TiVMo in Imma, No. 74 by PBE (remark: doubtful: it includes the strain energy of another functional's geometry) -> formation energy 0.25 eV/atom
In2Te3, free-standing 2D crystal, parallel bilayer, Te-on-Te stacking by r²SCAN+D3(BJ) -> density of states within about 0.2 eV of the Fermi level 0.322 states/eV per atom
BiAsSe2Te, free-standing 2D crystal, bilayer, 180° twist, Te on top of Se by r2SCAN -> computed smallest direct gap 0.849 eV
Ti2AlSb in Pmmm, No. 47 by PBE -> density 5.701 g/cm³, mean distance to the nearest neighbour 2.853 Å, lattice constant a 3.945 Å, lattice constant b 4.124 Å, lattice constant c 4.377 Å, mean distance from Sb to its 12 nearest neighbours 2.936 Å
MgCdZn2Te4 in P3m1, 2 + 2 superlattice by PBEsol -> computed band gap 0.86 eV
ordered In0.5Ga0.5S, free-standing 2D crystal, bilayer, parallel stacking, S over Ga by PET-OMAD-S+D3(BJ) (machine-learned potential) -> binding energy of the two layers 0.438 J/m²
ordered Al0.5Ga0.5As in P3m1, No. 156, 3/3 SL by PBEsol -> mean electron effective mass 0.09 m_e
Sr2TaSnO6 in P4/mmm, No. 123 by MACE-MPA-0 (machine-learned potential) -> bulk modulus 93 GPa
cubic BaF2 in Fm-3m by GW (G₀W₀@PBE) -> computed band gap 9.45 eV; vs measured: band gap = 10.59 eV (fluorite, low temperature)
WS2, free-standing 2D crystal, bilayer, 180° twist, S on top of W by PBE+D3(BJ) -> electron affinity 3.88 eV
NbS2, free-standing 2D crystal, bilayer, parallel stacking, S over Nb by LDA -> density of states within about 0.2 eV of the Fermi level 0.641 states/eV per atom
MoTe2, sheet, two layers, turned 180°, Te over Mo by HSE06 -> ionization energy 5.15 eV
Bi2ScFeO6 in R3, No. 146, 1/1 SL by HSE06 -> largest spin moment on one atom 4.202 μB
ordered SnSe0.5Te0.5 in R-3m, No. 166 by PET-OMAD-S (machine-learned potential) -> volume 28.6 Å³/atom
HfZrW2C2 in P3m1, No. 156, 2/2 SL by PBEsol -> volume 13.9 Å³/atom
Cu2ScGaO4 in P-3m1, No. 164, 1/1 SL by PBEsol -> volume 11.8 Å³/atom